Simulation summary

| Crystal | Symmetry | Theory | Remark | Energy of mixing from TaAg2Cu and TaPd2Cu in the P4/mmm structure [meV/atom] |
|---|---|---|---|---|
| TaAgPdCu intermetallic | P4/nmm | r2SCAN | doubtful | 1.164 |